Within r²SCAN, the C_N defect (next to 3 Al and 3 Y) in rhombohedral AlSc2Y2N5 (R3m) (20% C) (remark: doubtful) is found to have a total spin moment m_s of the cell of 0.929 Bohr magnetons.
Within PBE+rVV10L, the N_O defect in scheelite-type ReNaO4 (6.25% N) is found to have a total spin moment m_s of the cell of 1.002 Bohr magnetons and a maximum local spin moment of 0.466 Bohr magnetons.
Within vdW-DF-cx, the V_Ca^0 defect in orthorhombic CaSO4 (Pmn2_1) (24-atom cell) is found to have a total spin moment m_s of the cell of 2 Bohr magnetons and a maximum local spin moment of 0.327 Bohr magnetons.
Within LDA, Sb substituting for Se (site 2 of 3) in W2SSe3 (P3m1) (1 in 12) (remark: doubtful) is found to have a total spin moment m_s of the cell of 0.000 Bohr magnetons and a maximum local spin moment of 0.000 Bohr magnetons.
A neutral H interstitial in KMgP (Cmme) (under -4.5% of biaxial strain in the (110) plane (on the ordered crystal's own axes), 24-atom cell) was studied in r²SCAN (remark: doubtful), where its total spin moment m_s of the cell equals 1 Bohr magnetons.
The Bi_Te defect (next to 4 Cd) in trigonal ZnCdMgTe3 (P3m1) (1 in 18) was studied in r²SCAN+D3(BJ) (remark: doubtful: the moment doesn't fit the electron count, so bands are partly filled on this k-mesh), where its total spin moment m_s of the cell equals 0.556 Bohr magnetons and its maximum local spin moment equals 0.108 Bohr magnetons.
The V_As^0 defect in AlAs (54-atom cell) was studied in SCAN (remark: doubtful: the moment doesn't fit the electron count, so bands are partly filled on this k-mesh), where its total spin moment m_s of the cell equals 0.750 Bohr magnetons and its maximum local spin moment equals 0.039 Bohr magnetons.
The V_Cd^0 defect (site 4 of 4) in trigonal Hg2Cd4STe5 (P3m1) (36-atom cell) was studied in WC, where its total spin moment m_s of the cell equals 0.011 Bohr magnetons and its maximum local spin moment equals 0.002 Bohr magnetons.
Within mBJ, the Re_Os defect in cubic OsCaSrH6 (F-43m) (1 in 4) is found to have a total spin moment m_s of the cell of 1 Bohr magnetons and a maximum local spin moment of 0.891 Bohr magnetons.
Ge substituting for Ga in ScGaN2 (R-3m) (1 in 7) was studied in HSE (remark: doubtful), where its total spin moment m_s of the cell equals 0.250 Bohr magnetons and its maximum local spin moment equals 0.050 Bohr magnetons.
Within rVV10, the V_Mg^0 defect in brucite H2MgO2 (45-atom cell) is found to have a total spin moment m_s of the cell of 2 Bohr magnetons and a maximum local spin moment of 0.081 Bohr magnetons.
Within GGA-PBEsol, the V_F^0 defect in cubic CaF2 (Fm-3m) (48-atom cell) is found to have a total spin moment m_s of the cell of 1 Bohr magnetons and a maximum local spin moment of 0.043 Bohr magnetons.